- interstitial H in a-InGaZnO4 at a reduced density of 4.75 g/cm³, mean over samples: DD-PBE0 + transition-state theory with r2SCAN prefactors (remark: a learned potential made the glass; the activation energy is too high, to judge by measurements) log10 D_eff [cm²/s] (T = 100 °C, EF = CBM, trapping at q = -1) -31.1, log10 D_eff [cm²/s] (T = 200 °C, EF = CBM, trapping at q = -1) -24.7, log10 D_eff [cm²/s] (T = 300 °C, EF = CBM, trapping at q = -1) -20.6, log10 D_eff [cm²/s] (T = 400 °C, EF = CBM, trapping at q = -1) -17.7